Simulation summary

compound & case & theory & remark & E_elec(RC) rel. to isolated reactants [kJ mol⁻¹] & electronic energy change from the isolated reactants to the first TS (silicon–oxygen bond formation and 2 hydrogen transfers) [kJ mol⁻¹] & electronic energy of the intermediate adduct with respect to the isolated reactants [kJ mol⁻¹] & ZPE-uncorrected electronic energy of TS2 relative to separated reactants, Si-O forming, Si-Si and O-O breaking plus H transfer [kJ mol⁻¹] & product complex (PC) electronic energy relative to infinitely separated reactants [kJ mol⁻¹] \\
\hline
aqueous H2O2/F⁻ oxidation of the edge SiH2-Si bond on an H-terminated Si10 cage representing Si(100) & 3 further explicit waters, etchant at 1 mol/L, its parts already together, multistep oxidation & ωB97M-V/SMD//B3LYP-D4 & this method missed its lab check & -24.9 & 37.7 & 20.1 & 48.4 & -517.1 \\